| Crystal | Space group | Method | Logarithmic volume derivative of the magnetic moment | Bulk modulus (K) [GPa] |
|---|---|---|---|---|
| NbFeIr2 | P4/mmm | r2SCAN | 1.18 | 263 |
| ScHf2NbCo8 | R3m | r2SCAN | 1.65 | 178 |
| FeNi4Pt3 | Immm | r2SCAN | 0.48 | 227 |
| SrNi2GeN | Cmcm | r2SCAN | 2.26 | 111 |
| Hf6FeAs2 | P-62m | r2SCAN | 3.24 | 138 |
| Sr5Cu2Zn | I4/mcm | r2SCAN | -0.95 | 23.0 |
| Ti5Pt6Zn | Immm | r2SCAN | 0.81 | 206 |
| V3Mo2Cr2 | C2/m | r2SCAN | 6.04 | 172 |
| Ti6BiSb | Amm2 | r2SCAN | 4.24 | 109 |
| Cu6NiGeS8 | F-43m | r2SCAN | 6.31 | 87.4 |
| Ti6PtIn | Pm-3 | r2SCAN | 6.80 | 130 |
| Fe2TaSn | Fm-3m | r2SCAN | 2.10 | 167 |
| MnFe3N4 | I-42m | r2SCAN | 0.88 | 158 |
| CeFeSi | P4/nmm | r2SCAN | 3.41 | 57.6 |
| Hf2Co3Ru | R-3m | r2SCAN | 1.72 | 187 |
| V3Ir4Zn | P4/mmm | r2SCAN | 3.86 | 253 |
| C40 VGe2 | - | r2SCAN | 3.68 | 143 |
| Ni2Pd6Au | C2/m | r2SCAN | 0.13 | 173 |
| half-Heusler VCoSb | - | r2SCAN | 3.88 | 124 |
| Gd2Ni2In | Cmmm | r2SCAN | 0.01 | 80.3 |
| EuCdPb | P63mc | r2SCAN | -0.01 | 40.0 |
| FeNi2Ir | P4/mmm | r2SCAN | 0.70 | 233 |
| MnRhSe2 | Pmm2 | r²SCAN+rVV10 | 0.31 | 32.6 |
| Ag6MnGeS8 | F-43m | r2SCAN | 2.40 | 61.7 |
| CeAcSbO2 | I4mm | r2SCAN | 2.58 | 54.7 |
| CrMnP | P-62m | r2SCAN | 1.08 | 77.7 |
| Zr2TiGa | P4/mmm | r2SCAN | 1.01 | 101 |
| Ca8Rh | Fm-3m | r2SCAN | -2.70 | 19.0 |
| MnRu5Al6 | Cmmm | r2SCAN | 0.74 | 195 |
| Fe2Rh | Cmmm | r2SCAN | 0.32 | 208 |
| ScCoZn | Imma | r2SCAN | 1.11 | 110 |
| Sc2Rh4GaSn | R-3m | r2SCAN | 9.64 | 174 |